Computed values

| Compound | Space group | Method | Result | measured |
|---|---|---|---|---|
| orthorhombic Au4Pd3Cr | Immm | DFT (r2SCAN) | maximum ρλ over the transport axes 18.4 ×10⁻¹⁶ Ω m² | - |
| triclinic C8H20N22O6 | P-1 | r2SCAN+rVV10 | N 2p electron count per atom (filled states) 3.2; occupied N 2p band centre relative to the VBM -5.09 eV | - |
| orthorhombic monopotassium phosphate (KH2PO4) | Fdd2 | DFT (r2SCAN) | non-SOC r2SCAN band gap 6.27 eV | KH2PO4 (I-42d): band gap = 7.0 eV (298 K) |
| Zr2GaP | Cmcm | DFT (r2SCAN) | bare conduction-electron plasma energy E_p 3.49 eV; minimum unscreened ħω_p over polarizations 3.08 eV; lowest plasmon frequency 17.63 eV; solar energy absorption of an opaque layer 48 %; fraction of daylight transmitted by a 10-nm-thick film 28 %; energy width ΔE of the hyperbolic window 0.00 eV | - |